Simulation summary

Formula; Space group; Case; Method; Remark; Result
ζ′-Au5Sn; -; +3% biaxial (0001) strain at constant perpendicular cell length; r²SCAN; doubtful: the k-mesh, or the interpolation on it, may be too coarse; "electronic density of states near the Fermi level (within about 0.2 eV) 0.304 states/eV per atom; strain energy per atom 25.10 meV atom⁻¹"
ordered K0.25Cs0.75I; Cmmm; -; r²SCAN-L; -; me* 0.37 mₑ